Simulation summary

r2SCAN+rVV10 gives a (100) slab of LiAgO2 [Cmme, No. 67] (remark: perhaps lowered by a distortion) a γ_surf of 0.67 J/m^2. DFT-r2SCAN predicts that SrCd2Br6 [Pbcn, No. 60] has a splitting between the top two valence bands at the VBM of 0.01 eV, a minimum energy separation to the next conduction band for states near the CBM of 0.33 eV, a closest approach in energy of the top valence band to the next lower band around the VBM of 0.00 eV, a splitting between the spin-up and spin-down conduction band minima of 0.00 eV and an absolute VBM offset between spin channels of 0.00 eV. r2SCAN+rVV10 predicts that KYZnTe3 [Cmcm, No. 63] has a V/N of 32.4 Å³/atom. r2SCAN+D4 predicts that 1T-HfTe2 [P-3m1] has an E_f of -0.99 eV per atom. DFT-PBEsol predicts that PrNiGe [P4/nmm, No. 129] has an E_f of -0.71 eV per atom. r2SCAN+rVV10 predicts that NbRhSn [F-43m, No. 216] has a total magnetic moment per atom of 0.00 μB per atom. DFT-r2SCAN gives YCoC2 [Amm2, No. 38] an E_f of -0.38 eV per atom. RPBE predicts that a (001) slab of LuRuSi [P4/nmm, No. 129] has an E_ads(H) from RPBE of -0.21 eV. r2SCAN+rVV10 gives ZrTeI [Pmmn, No. 59] a V/N of 31.6 Å³/atom. DFT-r2SCAN gives PaAl4 [Cmmm, No. 65] an E_f of -0.17 eV per atom. DFT-r2SCAN gives interstitial H in TbSc2Ni3Sb3 [I-4m2] (remark: 4f moments left out) a binding energy of a single interstitial H atom of -0.88 eV, a ΔV on adding one H atom of 6.5 Å^3 and a difference in total cell magnetic moment (with minus without one interstitial H atom) of 0.94 Bohr magnetons. DFT-PBEsol gives threefold N beside Nb in HfO2, 2 nm on 1.6 nm of SiO2 an equivalent oxide thickness t_eq of 2.05 nm.